First-principles data

Calculations on tetragonal CsRbEu2Bi2 (P4mm) with r²SCAN+rVV10 yield an in-plane (ab) electron effective mass of 0.63 m₀ and an electron effective mass me* along the c direction of 0.50 m₀. Calculations on tetragonal CsMg4Sb3 (P4/mmm) with r²SCAN+rVV10 yield an in-plane (ab) electron effective mass of 0.33 m₀ and an electron effective mass me* along the c direction of 0.47 m₀. Calculations on KIn(CO3)2 (R-3) with r²SCAN yield an in-plane (ab) electron effective mass of 0.64 m₀. With r²SCAN+U, we obtain for CaLa2CoO6 (P21/c) a b-axis electron effective mass of 11 m₀, an a-axis electron effective mass of 12 m₀ and an out-of-plane (⊥ ab) electron effective mass m* of 20 m₀. With r²SCAN+rVV10, we obtain for triclinic C14H17N3O5 (P-1) an a-axis electron effective mass of 6.7 m₀. Calculations on K3Li2PbF9 (P-3m1) with r²SCAN yield an in-plane (ab) electron effective mass of 1.1 m₀ and an electron effective mass me* along the c direction of 2.2 m₀. With r²SCAN, we obtain for monoclinic CsC2N5 (C2/c) an electron effective mass at 10° from c* of 4.0 m₀, a b-axis electron effective mass of 4.2 m₀ and an electron effective mass me* at 10° from a of 12 m₀. Calculations on monoclinic Tl2TeI4Cl2 (C2/m) with r²SCAN+rVV10 yield a b-axis electron effective mass of 0.25 m₀, an effective electron mass at 19° to the c direction of 0.46 m₀ and a me* (19° from a*) of 1.0 m₀. With r²SCAN, we obtain for Li5BiSi2O8 (C2) a b-axis electron effective mass of 0.68 m₀ and an a-axis electron effective mass of 0.76 m₀. Calculations on orthorhombic Rb2PtClF3 (Amm2) with r²SCAN yield an electron effective mass me* along the c direction of 0.99 m₀, a b-axis electron effective mass of 1.9 m₀ and an a-axis electron effective mass of 13 m₀. Calculations on monoclinic Rb3CeNp2S6 (C2/m) with r²SCAN+rVV10 yield an electron effective mass me* at 9° from a of 0.43 m₀, a b-axis electron effective mass of 0.72 m₀ and an electron effective mass at 9° from c* of 0.78 m₀. Calculations on monoclinic C10H18N2O6Zn2 (P2_1/c) with r²SCAN+rVV10 yield an effective electron mass at 15° to the c direction of 0.67 m₀, a me* (15° from a*) of 1.3 m₀ and a b-axis electron effective mass of 6.9 m₀.